r²SCAN+rVV10 run on PbAtBr2 (C2/m) finished: distance to the next valence band = 0.50 eV
r2SCAN run on Hf2FeNi9 (P4/mmm, No. 123) (remark: metallic, and in good metals electrons carry most of the heat) finished: bulk over shear modulus = 2.04, longitudinal sound speed = 5.55 km/s, transverse sound speed = 3.02 km/s, mean sound speed = 3.37 km/s, Debye temperature = 438 K, minimum lattice thermal conductivity = 1.2 W/(m K)